Calculated properties

2H delafossite AgInO2, biaxially strained by -2% in the (0001) plane; HSE06@PBE; computed band gap 1.42 eV; vs observed: unstrained AgInO2 (R-3m): band gap = 2.0 eV
SeMoO6 [P4/mmm, No. 123]; PET-MAD-S 1.6 (machine-learned potential); bulk modulus 166 GPa